DFT results

| crystal | space group | system | method | remark | result |
|---|---|---|---|---|---|
| Co13Ni3 | Amm2, orthorhombic | - | r2SCAN | - | cell length a 4.932 angstrom; b-axis lattice constant 8.015 angstrom; length of lattice vector c 8.595 angstrom |
| Sc5PtPd2 | Fmmm, orthorhombic | neutral vacant palladium site, 32-atom supercell, elemental reference states | HSE06 | doubtful: it includes the strain energy of another functional's geometry | formation energy E_f 2.1 eV |
| HfZr2 | P6/mmm, hexagonal | - | r2SCAN | - | density of states within about 0.2 eV of the Fermi energy 0.707 states/eV per atom; average Fermi velocity 3.769 10⁵ m/s |
| CsNa2H3(100) surface | Immm, orthorhombic | 8.2 Å thick film | HSE06 | - | slab thickness d between the centres of the outermost atoms 6.516 angstrom; shortest nearest-neighbor distance 2.179 angstrom |